Q: What does PBEsol give for tetragonal SnBe₂Li₄Ge in P4̄m2?
A: The formation energy referenced to the F4̄3m phases of Li₂BeSn and Li₂BeGe is 11.29 meV atom⁻¹.